Task: estimate the HISS result for C8H8OS2 (P-1, no. 2) (under biaxial strain of +1.5% in the (001) plane, other dimensions fixed).
Answer: calculated band gap 3.04 eV

Q: What does r2SCAN+D3(BJ) give for BiF6NS2 (Cmmm, no. 65)?
A: The calculated band gap is 2.09 eV.

Q: What does r2SCAN give for AlB2LuO6 (R-3, no. 148) ((0001)-plane biaxial strain: +1.6%)?
A: The calculated band gap is 6.35 eV.

Q: What does r2SCAN give for Co7V3 (C2/m, no. 12) ((100)-plane biaxial strain: -1%)?
A: The calculated band gap is 0.00 eV.

Q: What does r2SCANh give for ordered Cs0.2Na0.8Cl (Immm, no. 71)?
A: The calculated band gap is 5.92 eV.

Q: What does HSE06+D3(BJ) give for C3Se2 (Cmce)?
A: The calculated band gap is 1.90 eV.

Q: What does GLLB-SC give for Cd4HgZnTe6 (P3m1) (+3% uniaxial strain along [0001], other dimensions held)?
A: The calculated band gap is 0.56 eV.

Task: estimate the optB88-vdW result for Ag3Co (Pm-3m, no. 221).
Answer: calculated band gap 0.00 eV

Task: estimate the PBEsol result for AgScZn4 (P63mc, no. 186).
Answer: calculated band gap 0.00 eV

Q: What does r2SCAN+SOC give for Al5Co4Mo (P4/mmm, no. 123) ((001)-plane biaxial strain: +1.2%)?
A: The calculated band gap is 0.00 eV.

Q: What does HSE06 give for Hg2MgMn2Te5 (Cm, no. 8) (spins antiparallel between neighbouring (010) planes)?
A: The calculated band gap is 1.59 eV.

Q: What does LDA give for HfV2SiC4 (P3m1) (at 16 GPa)?
A: The calculated band gap is 0.00 eV.

Task: estimate the r2SCAN result for CsRbOsO4 (I-4) (I-4 order with 100% unlike pairs).
Answer: calculated band gap 1.69 eV

Q: What does r2SCAN give for Rb2SbSeCl5 (I4mm) (+1.12% shear strain between [110] and [001])?
A: The calculated band gap is 0.25 eV.

Task: estimate the r2SCAN result for GaSe2Y3 (Immm, no. 71) (at 6 GPa).
Answer: calculated band gap 0.00 eV

Q: What does r2SCANh give for GeN8PbSi4 (I-4, no. 82) (under +3% shear between [100] and [001])?
A: The calculated band gap is 3.10 eV.